Calculated properties

the reaction HCOOH* → COOH* + H* on Ru(0001) precovered with 5.9 CH3 per nm², 1.02 nm² cell by harmonic transition-state theory on RPBE//rev-vdW-DF2 (remark: any barrier to entering the layer is left out) -> base-10 logarithm of the reaction probability per incident gas molecule at 300 °C, if not blocked by the layer -10.6
the reaction Ta(CH3)3Cl2* → Ta(CH3)3Cl* + Cl* on Al-terminated Al3Ta(110) precovered with 17.2 H per nm², 1.4 nm² cell by harmonic transition-state theory on rev-vdW-DF2 (remark: this method missed its lab check on clean surfaces' barriers; the barrier may be too high, as the path starts above the reactants' lowest state; the surface itself rearranges; the layer rearranges into a higher form than its reference, and a lower one may exist; the search may have missed a lower arrangement of the layer; may include a further rebuilding of the surface; any barrier to entering the layer is left out; may be too fast, as any rise to the separated fragments isn't counted) -> base-10 logarithm of the reaction probability per incident gas molecule at 300 °C, if not blocked by the layer -6.9